According to r2SCAN+rVV10, cubic WFe2 (Fd-3m, #227) has a mean density of states in a window of roughly ±0.2 eV centred on EF of 0.976 states/eV per atom, a spin polarization around the Fermi energy of 2.41 % and a largest atomic spin magnetic moment of 2.462 μB. At the DFT (r2SCAN) level, trigonal CoNi2In2 (P3m1, #156) shows a mean density of states in a window of roughly ±0.2 eV centred on EF of 0.670 states/eV per atom, a spin polarization around the Fermi energy of -30.57 % and a largest atomic spin magnetic moment of 1.741 μB. According to DFT (PBEsol), ZrNbWPd (Immm) (+1% uniaxial strain along [010]) has a mean density of states in a window of roughly ±0.2 eV centred on EF of 0.790 states/eV per atom, an energy relative to the unstrained structure of 0.923 meV atom⁻¹ and a σ_uniaxial (tensile > 0) of 1.624 GPa. At the rSCAN level, rhombohedral Li2Hg2PSb (R3m, #160) (-1.5% axial strain in the [1-100] direction) shows a mean density of states in a window of roughly ±0.2 eV centred on EF of 0.065 states/eV per atom. At the r2SCAN+SOC level, orthorhombic TiMo2 (Cmme, #67) shows a mean density of states in a window of roughly ±0.2 eV centred on EF of 1.152 states/eV per atom. According to DFT (LDA), TaAu3 (P-6m2) has a mean density of states in a window of roughly ±0.2 eV centred on EF of 0.460 states/eV per atom and an avg. Fermi velocity vF of 6.076 10⁵ m/s. At the DFT (r2SCAN) level, monoclinic VTiWSi6 (P2, #3) (fixed ZrTiWSi6 cell) shows a mean density of states in a window of roughly ±0.2 eV centred on EF of 0.394 states/eV per atom. At the hybrid DFT (HSE06) level, hexagonal Ti2SiN (P63/mmc, #194) shows a mean density of states in a window of roughly ±0.2 eV centred on EF of 0.266 states/eV per atom. According to hybrid DFT (HSE06), cubic CaScZnGa (F-43m, #216) has a mean density of states in a window of roughly ±0.2 eV centred on EF of 0.399 states/eV per atom and an avg. Fermi velocity vF of 5.545 10⁵ m/s. According to r2SCAN+rVV10, tetragonal Cu2GaPSe4 (I-42m, #121) has a mean density of states in a window of roughly ±0.2 eV centred on EF of 0.205 states/eV per atom. According to DFT (r2SCAN), cubic CaAg2La (Fm-3m, #225) (fixed CaMg2La cell) has a mean density of states in a window of roughly ±0.2 eV centred on EF of 0.886 states/eV per atom and an avg. Fermi velocity vF of 4.234 10⁵ m/s. At the MS0 level, eta-AuSn4 (Ccce, #68) (-1.6% axial strain in the [001] direction) shows a mean density of states in a window of roughly ±0.2 eV centred on EF of 0.430 states/eV per atom. At the DFT (PBEsol) level, tetragonal MgZr3 (I4/mmm, #139) (+1.5% (001) biaxial strain) (remark: doubtful: the average over energy may be far from the value at the Fermi level itself, and can even change the other way) shows a mean density of states in a window of roughly ±0.2 eV centred on EF of 0.805 states/eV per atom. According to DFT (PBEsol), orthorhombic Cs2VI3F (Immm, #71) (+1% axial strain in the [010] direction) has a mean density of states in a window of roughly ±0.2 eV centred on EF of 0.405 states/eV per atom, a spin polarization around the Fermi energy of 100 %, a largest atomic spin magnetic moment of 2.321 μB, an energy relative to the unstrained structure of 0.304 meV atom⁻¹ and a σ_uniaxial (tensile > 0) of 0.371 GPa. At the HSE12 level, tetragonal Ti4WCo3 (P4/mmm, #123) shows a mean density of states in a window of roughly ±0.2 eV centred on EF of 0.535 states/eV per atom. According to DFT (PBEsol), cubic Ti2WRu (Fm-3m, #225) has a mean density of states in a window of roughly ±0.2 eV centred on EF of 0.916 states/eV per atom, an avg. Fermi velocity vF of 4.973 10⁵ m/s, an isotropic shear modulus μ (Hill approximation) of 68.73 GPa, a polycrystalline Young's modulus (Hill) of 186.5 GPa, a c11 of 335.4 GPa and a c12 of 158.3 GPa.